According to DFT-r2SCAN, Ti5CO2N2 (R-3m, #166) has a reflectance at 450 nm of 48 %, a reflectance at 550 nm of 69 %, a reflectance at 633 nm of 79 % and a reflectance at 650 nm of 80 %.
At the DFT-r2SCAN level, PdLiKF5 (C2/c, #15) shows an unsigned quadrupole coupling constant (QCC) of Li of 0.070 MHz and a highest Li NQR frequency of 0.036 MHz.
According to r2SCAN shifted to the HSE06 gap, Ir2K3O6 (R-3, #148) has an ordinary refractive index at 589 nm of 2.02 and a RI at 589 nm (along c) of 1.38.
According to DFT-r2SCAN, Pt2NiAl (Cmmm) has an optical absorption per unit volume of a small spherical particle in water between 400 and 700 nm of 15 μm²/μm³ and an optical absorption per unit volume of a small spherical particle in water between 700 and 1350 nm of 4.5 μm²/μm³.
At the r2SCAN+rVV10 level, VS2 (P63/mmc, #194) shows a V–S nearest-neighbor distance of 2.35 Å.
At the r2SCAN+U shifted to the HSE06 gap level, NaLi3NiTeO6 (C2) shows a refractive index extrapolated to infinite wavelength of 1.81, a high-frequency dielectric constant ε∞ of 3.29, a RI at 589 nm of 1.84, a long-wavelength birefringence of 0.024, a refractive-index anisotropy at 589 nm of 0.027 and a constringence of 41.
At the DFT-HSE06 level, Tl6SnBr8 (R-3) shows a calculated Eg of 3.24 eV.
According to r2SCAN+rVV10, NbI5 (P-1, #2) has a 4d orbital population per Nb atom (occupied states) of 3.9, a 5p orbital population per I atom (occupied states) of 5.1 and an iodine 5p band centre (filled states only, valence band top at zero) of -1.96 eV.
According to DFT-r2SCAN, RhNi3Sc4 (Pmmm, #47) has an imaginary dielectric function ε2 (interband only) at 0.5 eV of 40, an imaginary dielectric function ε2 (interband only) at 0.75 eV of 33, an imaginary dielectric function ε2 (interband only) at 1 eV of 18, an imaginary dielectric function ε2 (interband only) at 1.25 eV of 11, an imaginary dielectric function ε2 (interband only) at 1.5 eV of 8.9 and an imaginary dielectric function ε2 (interband only) at 2 eV of 6.9.
According to DFT-r2SCAN, HfCu3Se4 (P-43m, #215) has a 3d orbital population per Cu atom (occupied states) of 9.7, a DOS-weighted average of E − EF over occupied Cu 3d states of -2.04 eV, a 5d orbital population per Hf atom (occupied states) of 3.1, a 4p orbital population per Se atom (occupied states) of 4.6 and a DOS-weighted average of E − EF over occupied Se 4p states of -2.68 eV.
At the DFT-r2SCAN level, Ta2V3Si (P63/mmc) shows an optical absorption per unit volume of a small spherical particle in water between 400 and 700 nm of 12 μm²/μm³ and an optical absorption per unit volume of a small spherical particle in water between 700 and 1350 nm of 3.8 μm²/μm³.
According to DFT-HSE06, Al2Cr (Cmcm, #63) has a calculated Eg of 0.00 eV.
At the r2SCAN+rVV10 level, As2OS2 (P1, #1) shows a CBM effective mass of 0.34 m_e.
At the r2SCAN+U+rVV10 level, FeCsBr4 (Pnma, #62) shows a DOS effective mass md* of the conduction band of 9.6 m_e, an effective density of states in the conduction band at 300 K of 7.5e+20 cm^-3, a gap to the next-higher conduction band in the same spin channel of 0.00 eV, an effective hole mass of 1.7 m_e, a mdh* of 3.5 m_e and an effective DOS Nv (T = 300 K) of 1.6e+20 cm^-3.
According to DFT-r2SCAN, La5YN5 (C2/m) has an imaginary dielectric function ε2 (interband only) at 3 eV of 5.9 and an imaginary dielectric function ε2 (interband only) at 5 eV of 5.2.
At the DFT-r2SCAN level, Rh5V3 (Cmmm, #65) shows a 3d orbital population per V atom (occupied states) of 3.8, a DOS-weighted average of E − EF over occupied V 3d states of -2.27 eV, a 4d orbital population per Rh atom (occupied states) of 8.2 and a DOS-weighted average of E − EF over occupied Rh 4d states of -3.25 eV.